compound	symmetry	functional	compression modulus [GPa]	experiment
Nb6Si5	Ibam	r2SCAN meta-GGA	197	-
AcCs2H6Na	Fm-3m	r2SCAN meta-GGA	15	-
ZnBeS2	I-42d	r2SCAN meta-GGA	87	-
Bi2Pt9Tm	P-3m1	r2SCAN meta-GGA	183	-
alpha-HfO8W2	-	DFT (PBEsol)	100	bulk modulus 69 GPa (α, 298 K)
O4PdSb	Cmmm	r2SCAN meta-GGA	201	-
GeN2Sr	P21/c	r2SCAN meta-GGA	99	-
O8RbU2Y	R-3m	r2SCAN meta-GGA	114	-
CrB-type IrTh	-	r2SCAN meta-GGA	139	-
In2Pd	Fm-3m	r2SCAN meta-GGA	90	-
NiO3Y	R-3	r2SCAN+U	183	-
Zr3Al	Pm-3n	r2SCAN meta-GGA	102	-
Fe2O(PO4)	C2/c	r2SCAN+U	166	-
GeIrPd2Te2	Pnma	r2SCAN meta-GGA	121	-
BaRh2Sb2	I4/mmm	r2SCAN+rVV10	70	-
Ga3O4	P63mc	r2SCAN meta-GGA	135	-
Ac2AsSe	P4/mmm	r2SCAN meta-GGA	67	-
AuMnTe4	P21/c	r2SCAN meta-GGA	43	-
AlPt2Zn	P4/mmm	r2SCAN meta-GGA	205	-
Ru2SiZr	Fm-3m	r2SCAN meta-GGA	236	-
AlSi3W2	P4mm	r2SCAN meta-GGA	217	-
LaSi	Cmcm	DFT (PBEsol)	71	-
AsBNi12Pt12Si22	P1	r2SCAN meta-GGA	185	-
CHfN4Sc3Th	C2/m	r2SCAN meta-GGA	179	-